1. Co$_2$Cu$_2$N (P4/mmm, no. 123): PBE (remark: doubtful) density of states within about 0.2 eV of the Fermi level 1.174 states/eV per atom
2. Mn$_2$PCl (P3m1, no. 156), ISPIN = 1: PBEsol density of states within about 0.2 eV of the Fermi level 0.952 states/eV per atom, mean Fermi velocity 1.921 10⁵ m/s
3. ordered W$_{0.5}$Mo$_{0.5}$N (Pmm2, no. 25): rSCAN density of states within about 0.2 eV of the Fermi level 0.506 states/eV per atom
4. Mo$_2$W$_2$Nb (Cm, no. 8), (001) biaxial strain, ε$_∥$ = +3.6%, ε$_⊥$ = 0: r²SCAN density of states within about 0.2 eV of the Fermi level 0.455 states/eV per atom, energy relative to the unstrained cell 71.55 meV/atom, mean in-plane stress, positive in tension 18.36 GPa